Calculated properties

Mo5Si2P (I4/mcm), no spin; PBE; cell volume per atom 14 A^3/atom
Li2Ti2O5 (#12); r2SCAN; cell volume per atom 10 A^3/atom